When Y6SbAs3Se2 (C2) is calculated with vdW-DF2, the V/N is 27.2 Å³ per atom.